bond-breaking step HCOOH* → HCO* + OH* on Ru(10-15) with a pre-adsorbed (Cp) layer of 1.8 nm⁻², slab area 1.69 × 10⁻¹⁴ cm² per cell | optB88-vdW//rev-vdW-DF2 (remark: the same calculation in rev-vdW-DF2 missed its lab check on clean surfaces' barriers; the clean surface's cell may differ in width) | transition-state energy relative to that on the clean surface, both referenced to the gas phase: 0.08 eV